tetragonal Bi2InO6 [P4_2/mnm, No. 136]
functional: r²SCAN
shear modulus: 59 GPa
Young's modulus: 156 GPa